DFT results

When reconstructed hydroxylated tetragonal SrTiO3(001) with SrO termination, μ2-OH bridging two Sr plus lattice OH, after substitution of 3.3 OH/nm² by Cl (in-plane supercell area: 1.21 nm2) is calculated with r2SCAN+rVV10 (remark: from a provisional projection), the mean ICOHP of the intact Sr–O back bonds before modification, for surface Sr bonded to 1 Cl of the added atoms is -0.72 eV and the post-modification mean ICOHP of surviving back bonds to O at surface Sr bonded to 1 added Cl is -0.70 eV.
We ran RPBE on rescaled r2SCAN geometries on the S_i defect in tantalum carbide (TaC) (space group Fm-3m) (lowest-energy site, kick-out configuration with S on the C site, S coordinated by 1 C and 6 Ta, host C displaced from lattice sites, S referenced to S2 gas) (remark: not checked against measurements; the small cell strains the interstitial, raising its energy) and found that its solution energy without ZPE correction is 6.56 eV and its impurity solution energy after r2SCAN zero-point correction is 6.61 eV.
We ran HSE06 on r2SCAN geometries on an O atom (bonded to 1 Ga and 3 Zn; 3.87 Å from the defect) at an O vacancy (charge +2; the missing O was bonded to 1 Ga and 2 Zn; nearest metals Zn at 2.3 Å, Zn at 2.6 Å, Ga at 2.9 Å, Zn at 3.1 Å and Zn at 3.1 Å) in a-GaZnO (Ga:Zn = 1:2) (remark: such values missed their lab check; a learned potential made the glass; the sign means little, as η is near 1) and found that its C_Q(¹⁷O) is 3.34 MHz.
When a complex of a substitutional vanadium impurity at the silicon site and a substitutional magnesium impurity at the silicon site in 4H-CSi (4H polytype, charge 0, Cs symmetry, local vibrational mode: the highest of 3, mostly of atoms other than the defect's Mg, in a phonon gap) is calculated with DFT-r2SCAN (remark: its lab check passed, but had no case like this; a nearby empty level may soften the modes too much), the harmonic frequency is 705 cm-1, the harmonic frequency calculated in the 96-atom host supercell with one k-point is 688 cm-1, the vibrational frequency in the harmonic approximation with magnesium-26 rather than magnesium-24 in the defect center is 703 cm-1 and the harmonic LVM frequency ω with ¹³C instead of ¹²C at one C neighbor 2.06 Å from the defect Mg atom is 691 cm-1.
We ran DFT-r2SCAN on the (H_i–V_As) defect complex in zinc-blende AlAs (space group F-43m) (charge -1, Cs symmetry, local vibrational mode: the highest of 5, mainly a stretch of Al-H) and found that its proportion of the vibrational mode's kinetic energy localised on the hydrogen of the defect is 0.98 and its angle between ⟨111⟩ and the displacement of the defect H atom is 14 degrees.
We ran r2SCAN ΔSCF on the (V_Zn–Ag_Zn) defect complex in wurtzite OZn (space group P6_3mc) (charge -1, atom: O with 3 Zn at 1.88 to 1.89 Å, 2.2 Å from the defect) (remark: such values missed their lab check) and found that its O 1s BE shift vs. pristine crystal is -1.49 eV, its O 1s BE shift due to initial-state effects, relative to the perfect lattice is -1.51 eV and its ΔEB(O 1s) due to final-state effects (vs. the pristine host) is 0.02 eV.
We ran DFT-HSE06 on a freestanding 2H-phase WS2 monolayer with one S atom replaced by F under 4% in-plane biaxial tension (remark: a lower bound, as the guest's own compounds aren't counted; not checked against measurements) and found that its E^f(q = 0) at the W-rich limit, F chemical potential set by gaseous F2 is -1.15 eV and its E^f(q = 0) at the S-rich limit, F chemical potential set by gaseous F2 is 0.14 eV.
We ran DFT-HSE06 on the (Cl_O–Ca_Zr) defect complex in baddeleyite (O2Zr) (charge 0, spin 1/2, on the O site with 3 Zr at a mean 2.09 Å, about C1 symmetry, nucleus: Zr with 7 O at 2.07 to 2.29 Å and 1 Cl at 2.87 Å, 2.13 Å from the atom with the most spin) (remark: this charge is never the stable one; the isotropic part lacks core polarization) and found that its ⁹¹Zr anisotropic hyperfine coupling constant b (A∥ = a + 2b) is -0.36 MHz.
When the etch step (*Ge)(*GeF)2GeF + HF(g) → (*GeF)2GeF2 + *GeH (HF breaking the Ge-Ge back bond) on F-terminated Ge(110) (one F per surface Ge atom) (lateral cell size: 1.36 nm²) is calculated with r2SCAN+rVV10 (remark: its k-points omit Γ, so the gap may be too wide), the E_HOMO − E_vac of the slab before reaction is -7.59 eV and the vacuum-aligned LUMO level of the starting slab is -5.52 eV.
We ran LAK on r2SCAN geometries on an O atom (bonded to 3 Ga; 3.41 Å from the defect) at interstitial H (charge -1; as a hydroxyl; nearest metals Ga at 2.5 Å, Ga at 2.6 Å, Ga at 3.1 Å, Ga at 3.1 Å and Ga at 3.2 Å) in amorphous Ga2O3 (remark: such values missed their lab check; a learned potential made the glass; metals trap two of the electrons; includes a lasting rearrangement of the glass) and found that its C_Q(¹⁷O) is 4.75 MHz.
We ran rev-vdW-DF2 on an ordered monolayer of the carboxylic acid C7HF5O2 (R-COOH → RCOO* + ½ H2, R = pentafluorophenyl) on clean Ag(111) (areal density 3.47 nm⁻², 2-molecule supercell) (remark: not checked against measurements) and found that its SAM formation energy per molecule vs the unfunctionalized surface and gas-phase precursor (negative if exothermic) is -0.71 eV, its reaction energy per unit area relative to the uncoated surface and gas-phase molecules (negative = favorable) is -2.5 eV/nm² and its surface work function prior to functionalisation is 4.78 eV.
We ran r2SCAN molecular dynamics on one impact of a neutral 25 eV Ar atom on fluorinated monoclinic HfO2(-111) surface with 18.3 F atoms per nm² (incident at 30° from the normal, on a line that passes 1.72 Å from F 1.0 Å above the top and 1.09 Å from Hf 0.5 Å below the top, slab at 0 K, at the moment of the greatest force on the projectile) (remark: one trajectory, not a mean) and found that its force acting on the projectile is 25.5 eV/Å, its nearest-neighbour projectile–Hf separation dNN is 1.88 Å, its projectile depth coordinate measured from the host's highest atom (positive into the solid) is -1.22 Å and its instantaneous projectile kinetic energy is 13.59 eV.
When the gas-phase DEA channel Ru(CO)4(py) + e⁻ → Ru(CO)4⁻ + py (py: pyridine) is calculated with ωB97M-V//ωB97X-D3(BJ) (remark: not checked against measurements), the 0 K thermochemical limit for the reaction is -0.67 eV.
We ran HSE06 on r2SCAN geometries on a knocked-on antimony atom in gallium antimonide (GaSb) (space group F-43m) (E_recoil = 17.2 eV, single run, T = 0 K, N = 144 atoms, CN = 4 (Ga), PKA direction [-0.08 -1 -0.75], 33° off the PKA→Ga bond vector, impact parameter b = 0.7 Å to Sb 4.3 Å ahead) (remark: not checked against measurements) and found that its excess energy of the relaxed damaged cell over the undamaged cell is 4.39 eV.
We ran RPBE//rev-vdW-DF2 on the reaction H2* → 2 H* on Al/Ir-terminated IrAl(110) precovered with 3.9 Al per nm² (periodic surface cell of 1.02 square nanometres) (remark: not checked against measurements) and found that its ΔE of reaction with adsorbates at infinite separation is -1.26 eV.
When a single Ag impurity atom in amorphous BN with sp² bonding (q = -1, ensemble mean over amorphous models, lowest-energy site in each) is calculated with DFT-r2SCAN (remark: the glass is a bond-switching model; the guest binds to a flaw of the glass in some cells; charge or spin leaves the guest in some cells), the net Bader charge of Ag is 0.40 e and the total spin moment of the cell is 0.0 μB.